r²SCAN+rVV10 predicts that La4Zn3As8 (P-42m) has a crystallographic density Dx of 6.58 g cm⁻³, a ΔE vs. competing phases of 21 meV per atom, an atomization energy per atom of 4.17 eV/atom and a DOS at the Fermi level of 0.16 per eV per atom.
r²SCAN+rVV10 gives RbAgTe (P4/nmm) a pressure coefficient of the mean refractive index of 10.82 10⁻³ per GPa, a maximum stress-optic coefficient of 28.3 per TPa, a largest longitudinal-mode acousto-optic figure of merit of 12.72 10⁻¹⁵ s³/kg and a maximum Brillouin figure of merit n⁷p²/(ρv) of 224.5 10⁻⁹ m² s/kg.
PBEsol gives Rb2AgRhI6 (P-3m1) (remark: without LO-TO splitting) a highest phonon wavenumber at q = 0 (without LO–TO splitting) of 209 cm-1.
r²SCAN+rVV10 gives Ba4Cd2SbAs3 (Cm) a total magnetic moment per atom of 0.0 Bohr magnetons per atom.
r2SCAN predicts that La2Zn17 (R-3m) has a crystallographic density Dx of 7.46 g cm⁻³, a ΔE vs. competing phases of -2 meV per atom, an atomization energy per atom of 2.03 eV/atom and a DOS at the Fermi level of 0.21 per eV per atom.
HSE06+D3 predicts that PbSnI4 (C2/m) has a total magnetic moment per atom of 0.0 Bohr magnetons per atom.
r2SCAN gives Re3N (R3m) an average volume per atom of 12 Å^3/atom.
r²SCAN+rVV10 predicts that AgInI2 (I4/mcm) has an average volume per atom of 32 Å^3/atom.